The band of the Si-O stretch of O bonded to Hf and Si (one mode per cell) at the reacting site after the step O-H* + Hf(MeCp)2Me(OMe) → O-Hf(MeCp)2(OMe)* + CH4 on OH-terminated α-cristobalite SiO$_{2}$(101) with 4.9 single Si-OH groups per nm² (cell area 1.6 nm²) was studied in rev-vdW-DF2 (remark: the product may have lower forms), where its mean internuclear distance r of the bonds taking part in the stretch equals 1.610 angstrom.